Calculated properties

Task: estimate the PBEsol + Boltzmann transport result for GaV₂C (P6₃/mmc) (remark: the same calculation in r2SCAN missed its lab check).
Answer: phonon-limited resistivity at 373 K (along a) 19.9 μΩ cm, phonon-limited resistivity at 373 K (along c) 43.2 μΩ cm and phonon-limited resistivity at 373 K (averaged over directions) 24.2 μΩ cm

Task: estimate the RPBE + Boltzmann transport result for ScGe (Cmcm) (remark: the same calculation in r2SCAN missed its lab check).
Answer: phonon-limited resistivity at 373 K (along a) 85.0 μΩ cm, phonon-limited resistivity at 373 K (along b) 45.8 μΩ cm, phonon-limited resistivity at 373 K (along c) 15.3 μΩ cm and phonon-limited resistivity at 373 K (averaged over directions) 30.3 μΩ cm

Q: What does r²SCAN + Boltzmann transport give for tetragonal W₅Si₃ (remark: this method missed its lab check; the mean free path is too short for Boltzmann transport to be reliable)?
A: The phonon-limited resistivity at 373 K (along a) is 57.6 μΩ cm, the phonon-limited resistivity at 373 K (along c) is 69.9 μΩ cm and the phonon-limited resistivity at 373 K (averaged over directions) is 61.2 μΩ cm.

Q: What does PBEsol + Boltzmann transport give for delta-Ni2Al3 (P-3m1) (remark: the same calculation in r2SCAN missed its lab check)?
A: The phonon-limited resistivity at 373 K (along a) is 6.09 μΩ cm, the phonon-limited resistivity at 373 K (along c) is 8.59 μΩ cm and the phonon-limited resistivity at 373 K (averaged over directions) is 6.75 μΩ cm.